Task: estimate the PBEsol result for B3 AlAs (+1.5% [111] uniaxial strain, lateral dimensions fixed).
Answer: mean distance to the nearest neighbour 2.469 Å, shortest distance from As to its first shell of neighbours 2.469 Å and longest distance from As to its first shell of neighbours 2.483 Å

Q: What does r²SCAN give for Ti5CN4 (C2/m, no. 12) (strained +2.25% in shear between [001] and [010])?
A: The mean distance to the nearest neighbour is 2.101 Å, the shortest distance from C to its first shell of neighbours is 2.096 Å and the longest distance from C to its first shell of neighbours is 2.127 Å.

Q: What does PBEsol give for InGa2As3 (P3m1, no. 156) (+1.6% biaxial (10-10) strain at constant perpendicular cell length)?
A: The mean distance to the nearest neighbour is 2.505 Å, the shortest distance from As to its first shell of neighbours is 2.475 Å and the longest distance from As to its first shell of neighbours is 2.666 Å.

Task: estimate the PBEsol result for InGa3Sb4 (P-4m2, no. 115).
Answer: mean distance to the nearest neighbour 2.677 Å, lattice constant a 4.398 Å, lattice constant c 12.44 Å and mean distance from the Sb site to its 4 nearest neighbours 2.695 Å

Q: What does PBE give for Ag2O (P-3m1) (on the lattice of Ag2F)?
A: The mean distance to the nearest neighbour is 2.394 Å and the mean distance from the O site to its 6 nearest neighbours is 2.394 Å.

Task: estimate the PBEsol result for NaF (Fm-3m, no. 225) (in the AgF lattice).
Answer: mean distance to the nearest neighbour 2.440 Å and mean distance from the Na site to its 6 nearest neighbours 2.440 Å

Q: What does PBEsol give for NaZnHBr2 (Pmmm, no. 47) (in the NaZnHCl2 lattice)?
A: The mean distance to the nearest neighbour is 2.297 Å and the mean distance from the Br site to its 2 nearest neighbours is 2.570 Å.

Task: estimate the r²SCAN+rVV10 result for GeBi3SbTe7 (P3m1, no. 156) (+2.4% biaxial (0001) strain at constant perpendicular cell length).
Answer: mean distance to the nearest neighbour 3.081 Å, shortest distance from Te to its first shell of neighbours 3.039 Å and longest distance from Te to its first shell of neighbours 3.294 Å